Computed values

the reaction Ni(acac)2* → Ni(CH3C(O)CHC(CH2)O)(acac)* + H* on Ni/Si-terminated NiSi(111) precovered with 5.2 Cl per nm², 1.54 nm² cell, acac: acetylacetonate
functional: rev-vdW-DF2
remark: this method missed its lab check on clean surfaces' barriers; the layer rearranges into a higher form than its reference, and a lower one may exist; the search may have missed a lower arrangement of the layer; any barrier to entering the layer is left out
E_TS − E(gas-phase reactant): 0.06 eV

the reactant complex of the gas-phase abstraction Rh(Me-amd)(CO)2 + Br → Rh(CH3NC(CH3)NCH2)(CO)2 + HBr, doublet; Me-amd: N,N'-dimethylacetamidinate
functional: PW6B95-D3(BJ)//ωB97X-D3(BJ)
remark: not checked against measurements
enthalpy change from the free reactants at 298 K: -140.2 kJ mol⁻¹

a-InZnO (In:Zn = 5:1), O atom (bonded to 3 In; 3.42 Å from the defect) at interstitial H (charge -1; as a hydroxyl; nearest metals In at 2.6 Å, In at 3.0 Å, In at 3.0 Å, In at 3.3 Å and In at 3.3 Å)
functional: HSE06 on r2SCAN geometries
remark: such values missed their lab check; a learned potential made the glass; the structure isn't a minimum in HSE06; it may ionize in a larger cell; metals trap two of the electrons, and in HSE06 such forms are almost never as stable as charge +1; includes a lasting rearrangement of the glass
NQCC C_Q for ¹⁷O: 6.25 MHz

4H-SiC (No. 186), fluorine-carbon pair (F(C)–C(Si)), 4H polytype, charge 0, spin 1/2, on the hexagonal site of Si and the quasi-cubic site of C, about Cs symmetry, nucleus: Si with 4 C at 1.88 to 1.91 Å, 2.8 Å from the atom with the most spin, mean of 2 alike
functional: r2SCAN on HSE06 geometries
spin density integrated over the atom's Voronoi cell: 0.013 electrons